{"formula": "rhombohedral Y2Se3 (diyttrium triselenide)", "sg": "R-3c, #167", "case": "(10-11) facet, film 11.7 angstroms in thickness", "xc": "r2SCAN+rVV10", "theoretical band gap [eV]": 2.2}
{"formula": "Mo2BC", "sg": "Cmcm", "case": "(100) surface, 7.7 Å film", "xc": "MACE-MPA-0 (machine-learned potential)", "surface energy [J/m2]": 3.0}
{"formula": "monoclinic HfZrS4", "sg": "C2/c, #15", "xc": "HSE06+D3", "mean spacing of the layers [Å]": 6.018}
{"formula": "Nb7Ir6", "sg": "R-3m", "case": "neutral Ir vacancy, 52-atom cell, Ir-rich", "xc": "PET-OMat-S (machine-learned potential)", "formation energy [eV]": 2.7}
{"formula": "Y6MnSn2", "case": "(10-10)-cut slab, about 14 Å thick, orientation given in the ordered crystal's axes, with germanium in place of the outermost tin", "xc": "r2SCAN", "magnetic moment [μB/atom]": 0.0}
{"formula": "rhombohedral MgLa2SnO6", "sg": "R-3, #148", "case": "(11-20) facet, film 11.4 angstroms in thickness", "xc": "HSE06", "theoretical band gap [eV]": 4.3}
{"formula": "monoclinic Pb3CdSSe3", "sg": "Cm, #8", "xc": "PBEsol", "electron effective mass [m_e]": 0.19}
{"formula": "orthorhombic copper metagermanate", "xc": "r2SCAN+D3(BJ)", "largest spin moment on one atom [μB]": 0.687}
{"formula": "monoclinic Bi2In2Sb2Te9", "sg": "C2/m, #12", "xc": "LDA", "density of states within about 0.4 eV of the Fermi level [states/eV per atom]": 0.227}
{"formula": "tetragonal Hf5ScRu4Ga2", "sg": "I4/mmm, #139", "xc": "r2SCAN", "density [g/cm³]": 11.89, "mean distance to the nearest neighbour [Å]": 2.788, "lattice constant a [Å]": 4.627, "lattice constant c [Å]": 19.32, "mean distance from Sc to its 14 nearest neighbours [Å]": 3.005, "mean distance from Hf to its 14 nearest neighbours [Å]": 3.006}
{"formula": "delta-tungsten mononitride", "sg": "P-6m2, #187", "case": "Ru substitutional on W, 1 out of 18", "xc": "MS1", "density of states within about 0.4 eV of the Fermi level [states/eV per atom]": 0.438}
{"formula": "orthorhombic CdGaNO", "sg": "Pca2_1, #29", "case": "(110) facet, film 8.9 angstroms in thickness", "xc": "PBEsol", "theoretical band gap [eV]": 0.8}
{"formula": "monoclinic RhSbSe4", "sg": "C2/m, #12", "case": "2D slab, 4-layer stack", "xc": "HISS+SOC", "electron affinity [eV]": 5.1}
{"formula": "CdGa2SnO6", "sg": "C2/c", "case": "(001) surface, 5.5 Å film", "xc": "LDA", "remark": "doubtful: it includes the strain energy of another functional's geometry", "surface energy [J/m2]": 0.9}
{"formula": "trigonal GaAl2As3", "sg": "P3m1, #156", "case": "(11-20) facet, film 8.0 angstroms in thickness", "xc": "r2SCAN", "ionization potential [eV]": 5.5}
{"formula": "trigonal Sc9Ga3O2", "sg": "P-3m1, #164", "case": "Pb substitutional on Ga (site 2 of 2), 1 out of 6", "xc": "PBEsol", "substitution energy [eV]": 0.4}
{"formula": "rhombohedral Ra2AsI", "sg": "R-3m, #166", "case": "neutral vacant I site, pure-element reservoirs, 28-atom supercell", "xc": "r2SCAN+D3(BJ)", "formation energy [eV]": 4.2}
{"formula": "monoclinic Y3CoTe", "sg": "P2_1/m, #11", "case": "(010) facet, film 3.9 angstroms in thickness", "xc": "PBEsol+DMFT", "theoretical band gap [eV]": 0.0}
{"formula": "cubic Nb2MoCo", "sg": "Fm-3m, #225", "xc": "SevenNet-l3i5 (machine-learned potential)", "bulk modulus [GPa]": 190}
{"formula": "tetragonal SrPbO2", "sg": "P4/mmm, #123", "xc": "WC", "remark": "doubtful: it includes the strain energy of another functional's geometry", "energy of mixing from SrO and PbO in the Fm-3m structure [meV/atom]": -45.99}
{"formula": "cubic SrCuTiH6", "sg": "F-43m, #216", "case": "neutral vacant Cu site, pure-element reservoirs, 36-atom supercell", "xc": "PBEsol", "formation energy [eV]": 0.8}
{"formula": "Cr2Pd2C", "case": "(10-11) film, about 7 Å thick (on the ordered crystal's own axes), with Mn for the outermost Cr", "xc": "r2SCAN", "magnetic moment [μB/atom]": 1.1}
{"formula": "cubic ScPdNiGa", "sg": "F-43m, #216", "xc": "PBEsol", "density of states within about 0.4 eV of the Fermi level [states/eV per atom]": 0.589}
{"formula": "RhPtCu4", "sg": "P4/mmm", "xc": "r2SCAN", "formation energy [eV/atom]": 0.0}